Computed values

CaMnO3 (001)/CaCN2 (01-12) heterointerface by r²SCAN+rVV10 with HSE06 band edges => valence offset (film less substrate) -1.51 eV, conduction offset (film less substrate) -4.46 eV
Be deposited on AlGaAs2 (001) by r²SCAN with HSE06 band edges (remark: this method failed a lab check: a barrier's change between two contacts on one III–V crystal; this method failed a lab check: a barrier's change between two nitrides or other such compounds on Si or Ge) => electron barrier 0.80 eV, hole barrier 0.94 eV
R-3c LaCuO3(01-12) on R-3 CaSnO3(10-14) by r²SCAN+rVV10 => shortest distance across 2.10 Å, interface dipole -2.17 eV
MoNi4 deposited on O-terminated diamond (001) by DFT (r2SCAN) => interface energy -0.67 J/m²
HfIr3 deposited on CdS (0001) by r²SCAN with HSE06 band edges (remark: this method failed its lab check) => electron barrier -0.57 eV, hole barrier 2.73 eV
I4/mcm Co2B(101) on P63mc AlN(10-10) by r²SCAN+rVV10 with HSE06 band edges (remark: this method failed a lab check: a barrier's change between two metals on one substrate) => electron barrier 2.96 eV, hole barrier 2.69 eV
Sc0.8Nb0.2O1.7 deposited on GaN by r²SCAN with hybrid band edges (remark: a learned potential made the glass) => hole barrier 1.032 eV
W3Au/Al2O3 by r²SCAN with HSE06 band edges (remark: a learned potential made the glass; doubtful) => hole barrier 3.904 eV